DFT results

1. CoO₈Tc₂Tl (C2/m): r2SCAN+U mean atoms-in-molecules (AIM) charge on Tl 0.89 e, mean atoms-in-molecules (AIM) charge on Co 1.48 e, mean atoms-in-molecules (AIM) charge on Tc 2.50 e, mean atoms-in-molecules (AIM) charge on O -0.92 e
2. IrMg₃Zn₈ (R3m): r²SCAN width of the hyperbolic region 0.00 eV, average imaginary part of the interband relative permittivity (800–2500 nm) 41
3. AgSc₄ (C2/m): r²SCAN mean atoms-in-molecules (AIM) charge on Sc 0.53 e, mean atoms-in-molecules (AIM) charge on Ag -2.14 e
4. AgIn (Pmmn): r²SCAN E_form 0.0 eV per atom
5. Na₂O₄PuY (P2/m): r²SCAN hole effective mass along b 31 m_e, hole band mass in a direction inclined at 6° to [001] 34 m_e
6. PtTe (R-3m): r2SCAN+rVV10 average QTAIM atomic volume of Pt 19.5 Å^3, average QTAIM atomic volume of Te 29.0 Å^3
7. YMg15 (P-6m2): r²SCAN ρλ figure of merit along the worst transport axis 33.6 ×10⁻¹⁶ Ω m²
8. AuCaMg (P4/nmm): r²SCAN average QTAIM atomic volume of Ca 15.7 Å^3, average QTAIM atomic volume of Mg 7.8 Å^3, average QTAIM atomic volume of Au 48.2 Å^3
9. Ag₂S₃SeY₂ (Cm): r²SCAN r2SCAN gap without SOC 1.48 eV
10. Cd₂IrNa₃O₆ (C2/m): r²SCAN number of electrons in occupied 4d states per Cd atom 9.9, occupied Cd 4d band center relative to the Fermi level -7.65 eV, number of electrons in occupied 5d states per Ir atom 6.4, occupied Ir 5d band center relative to the Fermi level -4.24 eV, number of electrons in occupied 2p states per O atom 5.1, occupied O 2p band center relative to the Fermi level -3.36 eV
11. CuLa₂NRu (P4/mmm): r²SCAN bare plasma frequency ωpl 4.09 eV, Fermi velocity vF (rms) 6.03 ×10⁵ m/s, ρλ 18.5 ×10⁻¹⁶ Ω m², lowest plasma frequency ωp 3.99 eV, largest principal plasma frequency 4.28 eV, ρλ product along the best axis 18.4 ×10⁻¹⁶ Ω m²
12. GePdSiY₂ (C2/m): r²SCAN single-crystal elastic constant C11 171 GPa, single-crystal elastic constant C12 78.6 GPa, single-crystal elastic constant C13 62.9 GPa, single-crystal elastic constant C22 185 GPa, single-crystal elastic constant C23 55.7 GPa, single-crystal elastic constant C33 178 GPa